Ga₄Al₃As₇ (Cm), -1.2% biaxial strain in the (100) plane
functional: MACE-MPA-0 (machine-learned potential)
cell volume per atom: 23.2 Å^3/atom

YAl3Ga2N6 (P3m1), -3.6% biaxial strain in the (0001) plane
functional: DFT-PBEsol
energy difference ΔE with respect to the unstrained lattice: 46.41 meV/atom
average in-plane stress (σxx + σyy)/2 (tensile > 0): -22.61 GPa

ordered GeS₀.₁₂₅Se₀.₈₇₅ (Cm)
functional: rev-vdW-DF2
calculated lowest direct bandgap: 0.936 eV

Bi₂AlFeO₆ (R3)
functional: mBJ
remark: not the ground state
largest local spin magnetic moment μ_spin: 4.121 μB

ordered TiSi₀.₅Ge₀.₅ (P6̄m2), -2.4% biaxial strain in the (0001) plane, other dimensions held
functional: DFT-PBEsol
lowest optical-branch frequency at the BZ center (negative for an imaginary mode): 189.6 cm-1

Na₃Hg (Fm3̄m)
functional: SCAN
density of electronic states g(E) within roughly 0.2 eV on either side of the Fermi level: 0.429 states/eV per atom
mean Fermi velocity ⟨vF⟩: 7.842 10⁵ m/s

Ga₂CS (R3m), -1% uniaxial strain along [0001]
functional: MS2
cell volume per atom: 16.3 Å^3/atom

RuMoCN (P6̄m2), at 6 GPa
functional: DFT-PBEsol
ΔV/V0: -1.658 %